{"formula": "CaGaSiH", "sg": "P3m1", "case": "on the lattice of CaGaGeH", "xc": "PBE", "mean distance d_avg of the 3 nearest atoms from the Si site [angstrom]": 2.475}